Computed values

| Compound | Space group | Theory | Result |
|---|---|---|---|
| C₅H₁₃ClN₂O₂S | P2₁/m | r2SCAN+rVV10 | quadrupole coupling size (S) 5.77 MHz; highest NQR line (S) 3.01 MHz; field gradient Vzz (Cl) 3.59 ×10²¹ V/m²; field gradient's asymmetry (Cl) 0.05; quadrupole coupling size (Cl) 7.09 MHz; highest NQR line (Cl) 3.54 MHz |
| Bi1 Cs1 I6 Mg1 | P312 | r2SCAN+rVV10 | quadrupole coupling size (Bi) 14.7 MHz; highest NQR line (Bi) 2.45 MHz; field gradient Vzz (Mg) -0.09 ×10²¹ V/m²; field gradient's asymmetry (Mg) 0.00; quadrupole coupling size (Mg) 0.435 MHz; highest NQR line (Mg) 0.130 MHz |
| β-nickel pyroarsenate | C2/m | r2SCAN+U | quadrupole coupling size (As) 118 MHz; highest NQR line (As) 59.2 MHz |
| Ba2 Cr2 Cu1 F14 Zn1 | C2/c | r2SCAN+U | quadrupole coupling size (Cu) 124 MHz; highest NQR line (Cu) 63.7 MHz; field gradient Vzz (Zn) 4.17 ×10²¹ V/m²; field gradient's asymmetry (Zn) 0.61; quadrupole coupling size (Zn) 12.3 MHz; highest NQR line (Zn) 3.47 MHz |
| Mn1 O10 P2 V2 | P2₁/c | r2SCAN+U | quadrupole coupling size (V) 8.71 MHz; highest NQR line (V) 1.85 MHz; field gradient Vzz (P) -1.36 ×10²¹ V/m²; field gradient's asymmetry (P) 0.82 |
| Ba2 Bi5 Zn1 | I4mm | r2SCAN+rVV10 | quadrupole coupling size (Zn) 18.8 MHz; highest NQR line (Zn) 5.65 MHz |
| La2PdGa3 | P63/mmc | r2SCAN | quadrupole coupling size (Pd) 21.3 MHz; highest NQR line (Pd) 6.39 MHz; field gradient Vzz (Ga) 5.81 ×10²¹ V/m²; field gradient's asymmetry (Ga) 0.86; quadrupole coupling size (Ga) 24.0 MHz; highest NQR line (Ga) 13.4 MHz |
| Ag1 As2 Ca1 Cu2 | P-3m1 | r2SCAN | quadrupole coupling size (As) 23.3 MHz; highest NQR line (As) 11.6 MHz |
| Ba4 Cu1 Ir2 Zn1 | P-6m2 | r2SCAN+rVV10 | quadrupole coupling size (Zn) 29.0 MHz; highest NQR line (Zn) 8.71 MHz |
| Ce3Sb2N2 | C2/m | r2SCAN | quadrupole coupling size (N) 0.215 MHz; highest NQR line (N) 0.185 MHz |
| Cu2 Pd8 Ti1 | C2/m | r2SCAN | quadrupole coupling size (Cu) 3.48 MHz; highest NQR line (Cu) 1.81 MHz |
| Al1 Ga1 Pd1 Sr1 | R3m | r2SCAN | quadrupole coupling size (Pd) 81.1 MHz; highest NQR line (Pd) 24.3 MHz; field gradient Vzz (Ga) 7.02 ×10²¹ V/m²; field gradient's asymmetry (Ga) 0.00; quadrupole coupling size (Ga) 29.0 MHz; highest NQR line (Ga) 14.5 MHz |
| Ba1 Bi1 Pd1 Sn1 | Cmcm | r2SCAN+rVV10 | quadrupole coupling size (Pd) 25.5 MHz; highest NQR line (Pd) 7.03 MHz; field gradient Vzz (Sn) -12.3 ×10²¹ V/m²; field gradient's asymmetry (Sn) 0.34; field gradient Vzz (Bi) -72.8 ×10²¹ V/m²; field gradient's asymmetry (Bi) 0.25 |
| Ga2 La1 Pt2 | I4/mmm | r2SCAN | quadrupole coupling size (Ga) 8.39 MHz; highest NQR line (Ga) 4.19 MHz |
| C₂H₉BKN | P2₁/c | r2SCAN+rVV10 | quadrupole coupling size (B) 0.246 MHz; highest NQR line (B) 0.123 MHz; field gradient Vzz (N) -9.76 ×10²¹ V/m²; field gradient's asymmetry (N) 0.50; quadrupole coupling size (N) 4.82 MHz; highest NQR line (N) 4.23 MHz |
| La2 O2 Pd1 | I4/mmm | r2SCAN | quadrupole coupling size (O) 0.412 MHz; highest NQR line (O) 0.124 MHz |
| Ga3 Ni2 Ru1 Zr3 | P-62m | r2SCAN | quadrupole coupling size (Ni) 23.3 MHz; highest NQR line (Ni) 11.7 MHz; field gradient Vzz (Ru) 18.6 ×10²¹ V/m²; field gradient's asymmetry (Ru) 0.00; quadrupole coupling size (Ru) 207 MHz; highest NQR line (Ru) 62.2 MHz |
| B4 Co4 Mg1 | P4₂/nmc | r2SCAN | quadrupole coupling size (Co) 13.7 MHz; highest NQR line (Co) 2.88 MHz; field gradient Vzz (B) -0.63 ×10²¹ V/m²; field gradient's asymmetry (B) 0.71; quadrupole coupling size (B) 0.622 MHz; highest NQR line (B) 0.336 MHz |
| Cs1 Li2 S4 Sb1 | I-42m | r2SCAN+rVV10 | quadrupole coupling size (Li) 0.140 MHz; highest NQR line (Li) 0.070 MHz; field gradient Vzz (Sb) -2.55 ×10²¹ V/m²; field gradient's asymmetry (Sb) 0.00; quadrupole coupling size (Sb) 33.5 MHz; highest NQR line (Sb) 10.1 MHz |
| Au2 Ba1 Ga2 Sn1 | P-3m1 | r2SCAN | quadrupole coupling size (Ga) 29.9 MHz; highest NQR line (Ga) 14.9 MHz; field gradient Vzz (Sn) -2.87 ×10²¹ V/m²; field gradient's asymmetry (Sn) 0.00 |
| Pd8ZnAl2 | Immm | r2SCAN | quadrupole coupling size (Al) 1.39 MHz; highest NQR line (Al) 0.387 MHz |
| Al3 Ge2 Mg3 Zn1 | P-62m | r2SCAN | quadrupole coupling size (Zn) 3.12 MHz; highest NQR line (Zn) 0.937 MHz; field gradient Vzz (Al) -0.16 ×10²¹ V/m²; field gradient's asymmetry (Al) 0.40; quadrupole coupling size (Al) 0.553 MHz; highest NQR line (Al) 0.161 MHz |
| Ba1 Pd2 Si1 | P6₃/mmc | r2SCAN | quadrupole coupling size (Pd) 159 MHz; highest NQR line (Pd) 47.7 MHz; field gradient Vzz (Si) 2.94 ×10²¹ V/m²; field gradient's asymmetry (Si) 0.00 |
| ordered Zr₀.₂₅Ti₀.₇₅Sb | R3 | r2SCAN | quadrupole coupling size (Ti) 8.94 MHz; highest NQR line (Ti) 1.89 MHz |